Computed values

compound, case, functional, remark, mean harmonic wavenumber weighted by IR intensity [cm⁻¹]
α-cristobalite SiO2(101) with 4.9 single silanols per nm², "band of the antisymmetric C-H stretch of CH3 bonded to Si (6 modes per cell) at the reacting site before the step O-SiMe3* + [AlMe2(OiPr)]2 → O-Al2Me3(OiPr)2* + SiMe4 (earlier: SiMe3(NMe2) binds at O-H and loses NMe2 as HNMe2), 1.6 nm² cell", GGA-PBEsol, such values missed their lab check in r2SCAN+rVV10, 3036